First-principles data

[RPBE//r2SCAN+rVV10] O adsorbed on clean Ir(111), coverage 7.9 nm⁻², 0.76 nm² supercell (remark: r2SCAN+rVV10 missed its lab check on level shifts): Φ = 5.73 eV, Δφ vs. the unmodified surface = 0.38 eV
[PBEsol on rescaled r2SCAN geometries] TiSi₂ (No. 70), freestanding [001]-oriented nanowire, 1.28 nm in diameter,, bulk lattice parameters ordered a < b < c, periodic unit Ti₂₆Si₅₂ with 78 atoms (remark: this method missed its lab check on elements' work functions; partly reconstructed from the ideal cut): work function Φ = 3.87 eV